* PdNiGe2 (P21/m, no. 11): PW91 density of states N(E) averaged over approximately E_F ± 0.2 eV 0.348 states/eV per atom